Formula	Space group	System	Theory	Result
Ca2GeSe3	Cm	-	r²SCAN+rVV10	ρ 4.27 g cm⁻³; ΔE vs. competing phases 57 meV per atom; cohesive energy (E_coh) 4.35 eV atom⁻¹
ordered Hg₀.₅Zn₀.₅Te	I4̄2d, no. 122	temperature: 600, bands: hse06, carriers: holes, doping: 19	perturbation theory (r²SCAN)	clamped-ion permittivity ε∞ used for AMSET transport calculations 10.5
CaSb2O4	C2/m	-	Meep, on r²SCAN with the gap of HSE06	wire-grid PER at 193 nm 38.1 dB; WGP transmission T (λ = 193 nm) 29 %
GaSiV	Cmcm, no. 63	-	Meep, on r²SCAN+D4	wire-grid PER at 365 nm 46.0 dB; WGP transmission T (λ = 365 nm) 61 %
Au₃GdO₆	R3̄, no. 148	-	HSE06	calculated direct band gap 2.81 eV; calculated E_gap with SO coupling 2.69 eV
As₃Ca₂GaInPt	P3̄m1, no. 164	(011̄4) surface plane	r²SCAN+rVV10	work function Φ 4.45 eV
AuCa₂Cu₉	Pmmm, no. 47	-	PBEsol	300 K nanowire resistivity for a square cross section 8 nm on a side 11.2 μΩ·cm
InS₉	P3̄, no. 147	-	HSEsol	magnetization M 0.00 μB per atom